{"formula": "bixbyite In₂O₃", "case": "defect pair of W at the In position and an O self-interstitial (W_In–Oᵢ), charge +1, C1 symmetry, local vibrational mode: the 4th highest of 5, mostly of atoms other than the defect's O", "xc": "DFT-r2SCAN", "fractional contribution to the kinetic energy of the mode from one oxygen atom located 2.31 Å from the defect oxygen": 0.27, "fractional contribution to the kinetic energy of the mode from one oxygen atom located 2.59 Å from the defect oxygen": 0.24, "fractional contribution to the kinetic energy of the mode from one oxygen atom located 2.39 Å from the defect oxygen": 0.08, "fraction of the mode's kinetic energy localized on the defect's O atom": 0.08, "fractional contribution to the kinetic energy of the mode from one oxygen atom located 2.51 Å from the defect oxygen": 0.06, "fraction of the mode's kinetic energy on a nearby O atom": 0.04}
{"formula": "CuAu-I ordered In₀.₅Ga₀.₅As", "case": "Re at the Ga position (ReGa), an ordered alloy, in its lowest form at each charge", "xc": "DFT-HSE06", "remark": "not checked against measurements", "CTL (+1/0) referenced to the valence band edge, cell volume changed hydrostatically by -1.5% [eV]": 0.414, "CTL (+1/0) referenced to the valence band edge, cell volume changed hydrostatically by +1.5% [eV]": 0.443, "ε(+1/0) − E_VBM at -2% biaxial (001) strain [eV]": 0.345, "ε(+1/0) − E_VBM at +2% biaxial (001) strain [eV]": 0.475, "+1/0 defect level measured from the valence band top at -1% strain under uniaxial stress along [100] of the tetragonal cell [eV]": 0.370, "+1/0 defect level measured from the valence band top at +1% strain under uniaxial stress along [100] of the tetragonal cell [eV]": 0.414}
{"formula": "cuprite (Cu₂O)", "case": "Mg at the Cu position (MgCu), net spin 0 μB at charge +1 and 1 μB at charge 0", "xc": "HISS", "remark": "it has rearranged away from the named sites", "ΔQ (+1/0) [amu^½ Å]": 3.29, "max. atomic displacement, +1/0 [angstrom]": 0.18}
{"formula": "shorted thin-film capacitor of wurtzite-structured ZnO(0001) with N-terminated ZrN(111) as top and bottom electrodes", "case": "8 cation planes thick, rock-salt ZrN strained to fit the film, abrupt single-domain model, at the interface that the polarization points toward", "xc": "r2SCAN+rVV10", "remark": "not checked against measurements", "number of contacts per unit area between film Zn and electrode N atoms [per nm²]": 11.1, "length of the shortest contact between zinc in the film and nitrogen in the electrode [angstrom]": 2.03, "mean interfacial bond length between film Zn and electrode N [angstrom]": 2.03, "number of contacts per unit area between film Zn and electrode Zr atoms [per nm²]": 33.3, "length of the shortest contact between zinc in the film and zirconium in the electrode [angstrom]": 3.48, "mean interfacial bond length between film Zn and electrode Zr [angstrom]": 3.50}
{"formula": "4H-SiC", "case": "defect pair of B at the C position and the Si vacancy (BC–VSi), on the hexagonal site of Si and the quasi-cubic site of C, net spin 1 μB at charge 0 and 2 μB at charge -1, in a metastable form at charge 0", "xc": "DD-r2SCAN + one-dimensional multiphonon theory with HSE06 coupling", "remark": "the same atoms are lower as another defect; may be a broken-symmetry spin state; from an extrapolated curve; other routes probably dominate; such values missed their lab check badly, and real capture can be far faster", "hole trapping cross-section at 300 K, direct multiphonon mechanism, trap charge -1 before capture [cm²]": 4.5e-18}
{"formula": "Si–N bond cleavage in SiF₃-NHSiH₃ (silicon nitride cluster model) via acid hydrolysis with aqueous H₃O⁺", "case": "2 further explicit waters, etchant at 1 mol/L, associative path", "xc": "ωB97M-V/C-PCM//B3LYP-D4", "remark": "this method missed its lab check", "G(reactant complex) − G(separated reactants) at 25 °C [kJ mol⁻¹]": 40.7, "ΔG of TS1 for Si-O bond formation at 25 °C with respect to the separate reactants [kJ mol⁻¹]": 58.4, "Gibbs energy change from the separated reactants to the first intermediate (adduct) at 25 °C [kJ mol⁻¹]": 62.5, "ΔG‡(TS2, H transfer) measured from the separated reactants at 25 °C [kJ mol⁻¹]": 55.5, "relative Gibbs energy of the adduct INT2 (25 °C, separated reactants as zero) [kJ mol⁻¹]": 6.6, "Gibbs free energy of TS3 (Si-O bond formation) relative to the separated reactants at 25 °C [kJ mol⁻¹]": 17.6}
{"formula": "gaseous Co(SiClF2)Cl", "xc": "ωB97M-V//ωB97X-D3(BJ)", "remark": "a ground state's spin is unsure", "spin multiplicity of the ground state": 4}
{"formula": "H interstitial near the Si(111) interface with Si₃N₄", "case": "0.3 Å into the Si from interface 1, bonded to 1 N at charge +1, bonded to 1 Si at charge -1", "xc": "DFT-HSE06", "remark": "one site in one model", "M_tot (spin) for charge state -1 [μB]": 0.00, "closest-neighbor bond length of the H atom, to Si, charge state -1 [angstrom]": 1.477, "IAO partial charge on H (charge state -1) [e]": -0.14}